Calculated properties

Compound & Space group & Method & Result \\
\hline
InSbO4 & No. 14 & r2SCAN & hole effective mass mh* at 15° from [100] 3.9 mₑ; hole effective mass along the b axis 8.8 mₑ; valence-band hole effective mass at an angle of 15° to the reciprocal axis c* 14 mₑ \\
CaPbTeO6 & P312 & r2SCAN & basal-plane hole effective mass 7.7 mₑ; c-axis hole effective mass 4.7 mₑ \\
FeMnBaF7 & No. 15 & r2SCAN+U & c-axis hole effective mass 9.7 mₑ; hole effective mass along the b axis 29 mₑ \\
Na2CrCO7P & No. 11 & r2SCAN+U & hole effective mass along the b axis 20 mₑ; hole effective mass mh* at 3° from [100] 39 mₑ \\
ordered In0.5Ga0.5F2 & No. 15 & r2SCAN & hole effective mass along the b axis 0.75 mₑ; valence-band hole effective mass at an angle of 24° to the reciprocal axis c* 1.4 mₑ; mh* along [10−1] 3.2 mₑ \\
SrCa2CuF8 & P-1 & r2SCAN & mh* along a 5.8 mₑ; effective mass of holes at 6° to the b-axis 49 mₑ \\
C8H10Br2Cl4N6O2Pd & P-1 & r2SCAN+rVV10 & mh* along a 3.9 mₑ; mh* at 15° from [01−1] 43 mₑ \\
C7H24NNaO5S2 & No. 2 & r2SCAN+rVV10 & effective mass of holes at 6° to the b-axis 16 mₑ \\
low-cristobalite AlPO4 & - & r2SCAN & c-axis hole effective mass 2.8 mₑ; mh* along a 3.3 mₑ; hole effective mass along the b axis 3.6 mₑ \\
CrIn2CdCl6 & No. 87 & r2SCAN+U+rVV10 & basal-plane hole effective mass 2.5 mₑ; c-axis hole effective mass 0.82 mₑ \\
SnMnAg2S4 & No. 82 & r2SCAN & basal-plane hole effective mass 1.7 mₑ; c-axis hole effective mass 5.0 mₑ \\
Sn2CaBa3O6 & No. 164 & r2SCAN & basal-plane hole effective mass 0.71 mₑ; c-axis hole effective mass 2.0 mₑ \\
KCoSe2O8 & No. 12 & r2SCAN+U & hole effective mass mh* at 6° from [100] 4.0 mₑ; hole effective mass along the b axis 5.1 mₑ; valence-band hole effective mass at an angle of 6° to the reciprocal axis c* 22 mₑ \\
C15H13BrN2 & No. 2 & r2SCAN+rVV10 & mh* at 18° from [101] 13 mₑ; mh* at 17° from [11−1] 41 mₑ \\
C18H12Br2S4 & No. 14 & r2SCAN+rVV10 & mh* along a 1.6 mₑ; hole effective mass along the b axis 2.0 mₑ \\
Cs6H4S & Cmcm & r2SCAN+rVV10 & mh* along a 4.3 mₑ; c-axis hole effective mass 19 mₑ; hole effective mass along the b axis 26 mₑ \\
Na2PO2N & Cmc21 & r2SCAN & c-axis hole effective mass 4.2 mₑ; hole effective mass along the b axis 7.4 mₑ \\
C22H24CoN4O8 & No. 2 & r2SCAN+rVV10 & hole effective mass mh* at 6° from [100] 37 mₑ \\
MgZnTe2O6 & No. 15 & r2SCAN & mh* at 9° from [10−1] 1.2 mₑ; mh* at 13° from [101] 3.5 mₑ; hole effective mass along the b axis 4.4 mₑ \\
NpOBr & No. 129 & r2SCAN+rVV10 & basal-plane hole effective mass 8.6 mₑ \\
GaCaF5 & No. 15 & r2SCAN & hole effective mass at 10 degrees from the direction perpendicular to the bc plane 5.3 mₑ; hole effective mass along the b axis 7.6 mₑ; effective hole mass along a direction tilted 10° from the c axis 27 mₑ \\
Cs2TlTaO4 & Imm2 & r2SCAN & hole effective mass along the b axis 1.4 mₑ; mh* along a 2.2 mₑ; c-axis hole effective mass 3.5 mₑ \\
NiSiB2O6 & No. 148 & r2SCAN+U & basal-plane hole effective mass 1.9 mₑ; c-axis hole effective mass 4.0 mₑ \\
GdLaRb2O4 & No. 164 & r2SCAN & basal-plane hole effective mass 5.0 mₑ \\